Simulation summary

When tetragonal Ta2O5 in I4/mmm is calculated with SevenNet-0 (machine-learned potential) (remark: doubtful), the total-energy difference E − E_Pmm2 is 63.54 meV/atom.